Simulation summary

1. In₃Al₃As₄Sb₂ [C222], neutral vacancy on the Sb sublattice (V_Sb), vs. pure elements, 24 atoms/cell: DFT (r2SCAN) (remark: doubtful: it includes the strain energy of another functional's geometry) ΔEf 2.9 eV
2. Fr2NbSeBr5 [I4mm], neutral Br-on-Nb antisite, 36-atom cell, from the pure elements: r2SCAN+SOC (remark: doubtful: it includes the strain energy of another functional's geometry) ΔEf 7.6 eV
3. ScAl3N4 [Amm2], neutral O interstitial, 64-atom cell, from the pure elements: DFT (r2SCAN) ΔEf 0.1 eV
4. CaLu₂Po₄ [P2/m], neutral vacancy on the Lu sublattice (V_Lu) (site 2 of 2), vs. pure elements, 28 atoms/cell: PET-MAD-S 1.6 (machine-learned potential) ΔEf 3.7 eV